{"formula": "Na6Cl5I", "sg": "Cmmm, no. 65", "case": "ε_biax = +1.5% in the (001) plane", "xc": "PBEsol", "remark": "doubtful", "hole effective mass (harmonic mean over directions) [m0]": 1.287}
{"formula": "Hf2CSi", "sg": "R-3m, no. 166", "xc": "PET-OMAD-S (machine-learned potential)", "Voigt–Reuss–Hill shear modulus [GPa]": 77.45, "Hill Young's modulus EH [GPa]": 199.4, "C11 [GPa]": 267.7, "C12 [GPa]": 87.60, "C13 [GPa]": 111.1, "C33 [GPa]": 250.4}
{"formula": "ordered Sr0.5Ca0.5TiO3", "sg": "Fm-3m, no. 225", "xc": "AM05", "electron band mass [m0]": 0.52}
{"formula": "ordered PbHf0.5Zr0.5O3", "sg": "I4mm, no. 107", "xc": "PBEsol", "V/N [Å³/atom]": 14.3}